Calculated properties

When In5Sb2PS3 (Pmm2) is calculated with sX-LDA (remark: doubtful: it includes the strain energy of another functional's geometry), the mixing enthalpy with respect to Pmm2 In5Sb3S3 and Pmm2 In5P3S3 is 14.88 meV atom⁻¹.